First-principles data

r²SCAN+rVV10 gives ordered Ga₀.₈₇₅Al₀.₁₂₅As (F-43m, #216) an incompressibility of 75 GPa.

r²SCAN predicts that MnAl31O47F (P1) has an incompressibility of 249 GPa.